Calculated properties

DFT (LDA) gives PtNO2F6 in Cmmm (at 2 GPa) a net moment of 0.10 μB per atom. DFT (LDA) gives Cu3Au-type Mn3Ge (under uniaxial strain of +2.4% in the [001] direction, other dimensions fixed) a net moment of 1.79 μB per atom. In the lab, unstrained Mn3Ge (D0_22, I4/mmm) shows a saturation moment per atom of 0.23 μB (298 K, composition Mn3.4Ge). DFT (LDA) gives MnIrCoGe in F-43m (at 12 GPa) a net moment of 1.25 μB per atom. DFT (r2SCAN) predicts that L12 MnNi3 (uniaxial strain ∥ [110]: -2%) has a net moment of 1.38 μB per atom. In experiments on unstrained MnNi3 (Cu3Au type (L1_2), Pm-3m), the saturation moment per atom is 1.02 μB.